{"formula": "amorphous In-Ga-Zn oxide (In:Ga:Zn = 5:1:6)", "case": "Ga atom (bonded to 5 O; 3.80 Å from the defect) at interstitial H (charge -1; as H on metal; nearest metals In at 2.1 Å, In at 2.2 Å, In at 2.2 Å, In at 2.9 Å and Zn at 2.9 Å)", "xc": "HSE06 on r²SCAN geometries", "remark": "such values missed their lab check; a learned potential made the glass; usually not the lowest form at this charge; the sign means little, as η is near 1", "quadrupole interaction constant C_Q of the ⁷¹Ga nucleus [MHz]": 13.6}
{"formula": "amorphous InGaZnO_x (In/Ga/Zn molar ratio 1/1/4)", "case": "In atom (bonded to 5 O at 2.00 to 2.29 Å), pristine, quenched model 3", "xc": "r²SCAN", "remark": "such values missed their lab check, which had only other elements; a learned potential made the glass", "¹¹⁵In C_Q [MHz]": -203, "η (EFG)": 0.47}
{"formula": "substitutional Ti on Si sites at the (011) twin boundary in C54 TiSi2", "case": "areal solute density 0.88 atoms/nm², lattice parameters ordered a < b < c", "xc": "LAK + Landauer transport", "remark": "the same calculation in r2SCAN missed its lab check on pure metals' clean boundaries; may not be converged", "increase in resistance-area product over the clean boundary [fΩ m²]": 0.245, "resistance–area product (RA) [fΩ m²]": 1.06, "electron reflection coefficient R (mean) [%]": 39.5, "Landauer conductance per unit area [×10¹⁵ S/m²]": 0.3724}
{"formula": "the gas-phase reaction NbF5(C2H4) → NbF5 + C2H4", "xc": "ωB97M(2)//PBE0-D3(BJ)", "remark": "not checked against measurements", "BDE at 298 K [kJ/mol]": 36.5}
{"formula": "CH2CHCHO* on Rh(111)", "xc": "detailed balance with unit sticking on rev-vdW-DF2", "remark": "this method missed its lab check on binding energies", "log10 k_des (s⁻¹) at 200 °C": -3.4, "log10 k_des (s⁻¹) at 300 °C": 0.5, "log10 k_des (s⁻¹) at 400 °C": 3.1}
{"formula": "dissociative electron attachment to gas-phase AsF yielding F⁻ and As", "xc": "ωB97M-V//ωB97X-D3(BJ)", "remark": "not checked against measurements", "thermochemical threshold E_th(0 K) [eV]": 0.90}
{"formula": "amorphous InGaZnO4", "case": "In atom (bonded to 5 O; 3.88 Å from the defect) at interstitial H (charge -1; as H on metal; nearest metals Ga at 1.6 Å, Zn at 1.8 Å, Ga at 2.9 Å, In at 3.0 Å and Ga at 3.2 Å)", "xc": "HSE06 on r²SCAN geometries", "remark": "such values missed their lab check, which had only other elements; a learned potential made the glass; usually not the lowest form at this charge", "¹¹⁵In C_Q [MHz]": 283}
{"formula": "the gas-phase ligand exchange Al(C2H5)3 + BH3 → AlH(C2H5)2 + BH2CH2CH3", "xc": "ωB97M-V//ωB97X-D3(BJ)", "remark": "not checked against measurements", "enthalpy of reaction at 298 K [kJ/mol]": -21.4, "Gibbs free energy of reaction at 100 °C and 1 bar [kJ/mol]": -35.8, "Gibbs free energy of reaction at 200 °C and 1 bar [kJ/mol]": -40.2, "Gibbs free energy of reaction at 300 °C and 1 bar [kJ/mol]": -44.7, "Gibbs free energy of reaction at 400 °C and 1 bar [kJ/mol]": -49.4}
{"formula": "gaseous RhCp(PF3)", "case": "name: (cyclopentadienyl)(trifluorophosphine)rhodium", "xc": "PBE0-D3(BJ)//ωB97X-D3(BJ)", "remark": "not checked against measurements; a ground state's spin is unsure", "vertical IP [eV]": 7.03, "IP_ad [eV]": 6.72, "EA_v [eV]": 1.26, "EA_ad [eV]": 1.77}
{"formula": "CH2C(CH2)NH2 adspecies on the Si termination of NiSi2(111)", "xc": "optB88-vdW//rev-vdW-DF2", "remark": "the same calculation in rev-vdW-DF2 missed its lab check", "ΔE_f (vs. CH4(g), NH3(g), H2(g)) [eV]": 2.08}
{"formula": "adsorbate-free Si(100) with buckled Si-Si dimers in a p(2×2) arrangement", "case": "surface Si atom (bonded to 3 Si, and to In of the adsorbate; 0.4 Å below the adsorbate-free surface's top heavy atom; one of 2 alike) beside reacted InCl3 (split into In (on Si) and 3 × Cl (on Si)), areal coverage of 0.85 per square nanometer", "xc": "r²SCAN on r²SCAN+rVV10 geometries", "remark": "other products may be lower", "Bader atomic charge q(Si) in the electronic ground state [e]": -0.19, "final-state partial charge on Si from Bader analysis, including the charge of the core hole [e]": -1.22}
{"formula": "cubic Mo3Al", "sg": "#223", "xc": "r²SCAN", "remark": "not checked against measurements", "bulk ballistic conductance per unit area along [10-1] at 300 K [×10¹⁵ S/m²]": 0.497}
{"formula": "interstitial N at the coincidence interface of tetragonal MoSi2(110) with Ti(0001)", "case": "A = 0.71 nm² per solute, coincidence lattice of 4:9 surface meshes, azimuthal rotation 0.1°, Ti strained by 2.8% and 2.5%", "xc": "PBEsol", "remark": "the same calculation in r2SCAN missed its lab check; an idealized interface, with no sites tried inside the Ti; the conductor would break within itself first", "Δ(2γ_int) per solute atom in the Rice-Wang model, solute on the Ti fracture surface (negative = embrittling) [eV]": -0.54}
{"formula": "NH3 adlayer on the Ru/Si-terminated RuSi(110) surface (CsCl structure)", "case": "slab cell with a surface area of 0.97 nm²", "xc": "RPBE//rev-vdW-DF2", "remark": "not checked against measurements; at best metastable in rev-vdW-DF2", "coverage-averaged adsorption energy at 7.2/nm², per adsorbate, negative when stable [eV]": 0.06}
{"formula": "hexafluoroacetylacetone (enol) adsorbed on hydroxylated α-Al2O3(0001), with 15.3 bridging OH per nm²", "case": "molecularly adsorbed at 0.73 per nm²", "xc": "HSE06-D3//r²SCAN+rVV10", "remark": "not checked against measurements; at best metastable, as a reacted form is lower in r2SCAN+rVV10", "adsorption energy, defined as E(adsorbate/surface) − E(surface) − E(free adsorbate) [eV]": -0.75}
{"formula": "clean Mo(110)", "case": "(diisopropylamino)silane adsorbed on a full inhibitor layer of aniline (bound by aniline → C6H6N* + ½ H2; 2.6 per nm²), in-plane cell area 1.54 nm²", "xc": "optB88-vdW//r²SCAN+rVV10", "remark": "not checked against measurements", "molecular adsorption energy, E(surface + molecule) − E(surface) − E(molecule) [eV]": -0.73}
{"formula": "amorphous InGaZnO_x (In/Ga/Zn molar ratio 2/1/2)", "case": "O atom (bonded to 2 In and 2 Zn; 3.70 Å from the defect) at interstitial H (charge -1; as a hydroxyl; nearest metals Ga at 2.5 Å, Ga at 2.6 Å, Zn at 2.7 Å, Zn at 2.7 Å and Zn at 3.0 Å)", "xc": "r²SCAN", "remark": "not checked against measurements; a learned potential made the glass; it may ionize in a larger cell; metals trap two of the electrons, and in HSE06 such forms are almost never as stable as charge +1; includes a lasting rearrangement of the glass; without the cell's charged background, about 0.2 eV higher per unit of positive charge; with the core hole its sign may differ", "O 1s XPS binding energy shift (initial-state approximation) referenced to the mean of all O sites in the defect-free film [eV]": 0.07, "ΔE_B(O 1s, initial state) with respect to the same site in the defect-free cell [eV]": -0.08}
{"formula": "Si0.5Ge0.5(100)-(2×1), with one H on each dimer atom", "case": "Xe atom (no bond to the surface) of reacted XeF2 (split into Xe (with no bond to the surface), F (on Si) and F (on Ge)), coverage 0.82 per nm²", "xc": "r²SCAN ΔSCF on r²SCAN+rVV10 geometries", "remark": "not checked against measurements; one random arrangement of the alloy; other products may be lower", "shift in Xe 3d5/2 core ionisation energy relative to xenon attached to 2 F in XeF2 gas [eV]": -4.56, "Xe 3d5/2 binding-energy shift excluding final-state relaxation, relative to Xe coordinated to 2 F in gaseous XeF2 [eV]": -3.34, "final-state relaxation contribution to the Xe 3d5/2 chemical shift from xenon bonded to 2 fluorine atoms in the free XeF2 molecule [eV]": -1.22}
{"formula": "surface reaction CH3N(CH2)CH2CH2N(CH3)CH3_ads → CH3N(CH3)CH2CH2NCH3_ads + CH2_ads on CoSi2(111), Si termination", "xc": "optB88-vdW//rev-vdW-DF2", "remark": "the same calculation in rev-vdW-DF2 missed its lab check", "energy barrier for the surface reaction from the adsorbed initial state [eV]": 0.54}
{"formula": "low quartz (SiO2)", "case": "germanium dopant on a silicon site paired with a nitrogen dopant on an oxygen site, charge +1, spin 1, about C1 symmetry, nucleus: Ge with 3 O at 1.70 to 1.71 Å and 1 N at 1.90 Å, part of the defect, 1.9 Å from the atom with the most spin", "xc": "HSE06", "remark": "the isotropic part lacks core polarization", "isotropic component of the germanium-73 hyperfine tensor [MHz]": 9.63, "⁷³Ge dipolar hyperfine constant T (A∥ = a_iso + 2T) [MHz]": 0.39}
{"formula": "the reaction SiF3CH3* → CH3* + SiF3* on Si-terminated Mo3Si(110)", "xc": "optB88-vdW//rev-vdW-DF2", "remark": "the same calculation in rev-vdW-DF2 missed its lab check; DFT didn't follow the whole path", "energy barrier for the surface reaction from the adsorbed initial state [eV]": 1.10, "E_TS − E(gas-phase reactant) [eV]": 0.69}
{"formula": "amorphous Ga-Zn-O with Ga:Zn = 1:5", "case": "O atom (bonded to 1 Ga and 2 Zn at 1.83 to 1.92 Å), pristine, quenched model 2", "xc": "r²SCAN with semicore states", "remark": "such values missed their lab check; a learned potential made the glass", "¹⁷O quadrupole coupling C_Q (eQV_zz/h) [MHz]": 4.71}
{"formula": "IrAl(110)/FE-Hf0.5Zr0.5O2(001) (Pca2_1)/IrAl(110) junction at zero bias (short circuit)", "case": "monodomain ordered-alloy ferroelectric 8 cation layers thick, CsCl-type IrAl constrained to its in-plane lattice, abrupt interfaces, polarization with respect to Fm-3m fluorite", "xc": "PBEsol on r²SCAN+rVV10 geometries", "remark": "not checked against measurements", "out-of-plane electric field in the film (negative when opposite to the polarization) [MV/cm]": 0.0}
{"formula": "substitutional Mo on the Te site in freestanding 2H-MoTe2 monolayer", "xc": "dielectric-dependent range-separated hybrid r²SCAN", "charge state with the lowest formation energy at midgap E_F [e]": 0.00, "largest stable q (signed) [e]": 1, "lowest accessible stable charge state q [e]": -1}
{"formula": "amorphous In-Ga-Zn oxide (In:Ga:Zn = 3:1:2)", "case": "O atom (bonded to 2 In, 1 Ga and 1 Zn; 2.79 Å from the defect) at interstitial H (charge -1; as H on metal; nearest metals In at 1.8 Å, In at 2.1 Å, Zn at 2.6 Å, Ga at 3.1 Å and In at 3.2 Å)", "xc": "HSE06 on r²SCAN geometries", "remark": "such values missed their lab check; a learned potential made the glass; usually not the lowest form at this charge", "¹⁷O quadrupole coupling C_Q (eQV_zz/h) [MHz]": -2.30}
{"formula": "initially bare bixbyite-type In2O3(111) after O → 2 Br exchange at 1.7 O sites per nm²", "case": "reaction O(surface) + Br2(g) → 2 Br(surface) + 1/2 O2(g), 1.78 nm² slab cell", "xc": "RPBE//r²SCAN+rVV10", "remark": "not checked against measurements", "mean reaction energy between zero coverage and this coverage [eV]": -0.88}
{"formula": "clean Cu(111)", "case": "reaction SiPh(OMe)3 → SiPh(OMe)2* + OMe* (SiPh(OMe)3 = trimethoxy(phenyl)silane), at a gas pressure of 10 Pa, in a 1.48 nm² simulation cell", "xc": "transition-state theory on optB88-vdW//r²SCAN+rVV10", "remark": "r2SCAN+rVV10 missed its lab check on sticking probabilities", "log10 of the first-order rate constant for reaction of the adsorbed species, in s⁻¹, at 250 °C": 2.0}
{"formula": "amorphous gallium zinc oxide (5:1 Ga:Zn) with one O replaced by F", "case": "charge state +1, F⁻ ion bound to Ga (1.91 Å) and Ga (1.96 Å)", "xc": "r²SCAN", "remark": "a learned potential made the glass", "highest harmonic vibrational frequency of the defect atoms (host fixed) [1/cm]": 456, "q_Bader of that F [e]": -0.80}
{"formula": "an adatom of K on free-standing monolayer 1T-HfS2", "xc": "HSE06", "remark": "depends on the cell's size; not checked against measurements", "binding energy of the free neutral atom to the sheet (positive if bound) [eV]": 2.45}
{"formula": "rock salt TiN", "case": "interstitial boron diffusion, path: the lowest for long-range travel", "xc": "r²SCAN", "remark": "not checked against measurements", "migration energy [eV]": 1.07}
{"formula": "SiH2(NEt2)2 adsorbed on bare bixbyite Y2O3(111)", "case": "molecularly adsorbed at 0.52 per nm²", "xc": "r²SCAN+rVV10", "q_ads (Bader, net) [e]": 0.00, "vacuum level shift ΔE_vac due to adsorption [eV]": -0.06}
{"formula": "amorphous indium gallium zinc oxide (In:Ga:Zn = 1:4:1 in atomic ratio) with interstitial hydrogen", "case": "+1 charge state, Ga–OH–In hydroxyl, d(Ga–O) = 1.85 Å, d(In–O) = 2.11 Å, d(H···O) = 1.55 Å to the next O", "xc": "r²SCAN", "remark": "a learned potential made the glass; this method's wavenumbers just missed their lab check", "harmonic O–H stretch wavenumber [1/cm]": 2662, "length of the O–H bond [Å]": 1.020, "H Bader charge [e]": 0.63}